Computed values

When icosahedral boron arsenide (B6As) is calculated with PBEsol+D3(BJ), the volume is 9 Å³/atom.
We ran DFT-PBE on a (11-20)-oriented CuPt-ordered GaAs0.5Sb0.5 surface [R3m, #160] (film 6.3 angstroms in thickness) and found that its electron affinity is 4.4 eV.